Computed values

With PBE+U, we obtain for Tl$_{4}$MnInF$_{9}$ (Pmc2$_{1}$, no. 26) a volume of 18.5 Å³/atom.
Calculations on Mo2S3Se (P21/m) (+1% uniaxial strain along [010]) with PBE0@PBE yield a calculated smallest direct gap of 2.490 eV.
Calculations on Ga$_{3}$PAsSb (Imm2, no. 44) ((001)-plane biaxial strain: +1%, cell clamped out of plane) with PBEsol yield an energy relative to the unstrained cell of 1.949 meV/atom and a mean in-plane stress, positive in tension of 1.452 GPa.
With MACE-MPA-0 (machine-learned potential), we obtain for PtCo$_{3}$Si$_{4}$ (Amm2, no. 38) a formation energy of -0.45 eV/atom.